First-principles data

We ran hybrid DFT (HSE06) on L12 trititanium aluminide (Pm-3m) (remark: doubtful) and found that its mean Fermi velocity is 3.244 10⁵ m/s.